Simulation summary

1. Ga3N2As in P3m1, -1% biaxial strain in the (10-10) plane: r2SCAN lowest optical phonon frequency at Γ (imaginary shown as negative) 44.89 cm^-1
2. In3N2P in P31m: PBEsol lowest optical phonon frequency at Γ (imaginary shown as negative) 65.24 cm^-1
3. Na4HClBr2 in P2/m: SevenNet-0 (machine-learned potential) lowest optical phonon frequency at Γ (imaginary shown as negative) 62.06 cm^-1
4. RbZnBiF6 in P312: r2SCAN lowest optical phonon frequency at Γ (imaginary shown as negative) -66.38 cm^-1, average high-frequency dielectric constant 2.203, n_avg (long-wavelength limit, mean over directions) 1.484, ne − no -0.103
5. HgCd3O4 in Pmmm, uniaxial strain ε = -1.5% along [010]: BEEF-vdW lowest optical phonon frequency at Γ (imaginary shown as negative) 67.66 cm^-1
6. Au2CaSnSe2Te2 in C2: PBEsol lowest optical phonon frequency at Γ (imaginary shown as negative) 27.10 cm^-1
7. In2Ga2S3Se in P3m1, under 3 GPa: HSE06+D3(BJ) lowest optical phonon frequency at Γ (imaginary shown as negative) 32.30 cm^-1
8. Y6MoO12 in R-3, applied [11-20]–[1-100] shear of +3%: PBEsol lowest optical phonon frequency at Γ (imaginary shown as negative) 104.9 cm^-1, average high-frequency dielectric constant 4.918, n_avg (long-wavelength limit, mean over directions) 2.218
9. MgHg6Te7 in R3m, -0.8% uniaxial strain along [0001]: r2SCAN lowest optical phonon frequency at Γ (imaginary shown as negative) 12.97 cm^-1
10. InSn3C3N in Pm: r2SCAN lowest optical phonon frequency at Γ (imaginary shown as negative) 95.68 cm^-1
11. Al4PNSb2 in P-4m2: HSE06 lowest optical phonon frequency at Γ (imaginary shown as negative) 59.93 cm^-1
12. Sr3NbSn2O9 in P-3m1: PBEsol lowest optical phonon frequency at Γ (imaginary shown as negative) -133.4 cm^-1